First-principles data

Crystal	Case	Theory	Remark	Mg 2p core-level shift with respect to Mg_Ti in the -2 charge state [eV]
rutile (titanium dioxide)	Mg(Ti)-Ga(Ti) complex, charge -3, atom: Mg with 6 O at 2.02 to 2.05 Å, part of the defect	HSE06 ΔSCF on r²SCAN geometries	such values missed their lab check, which had only other elements; the frozen core may make Mg's shifts 10 to 20% too large	-0.11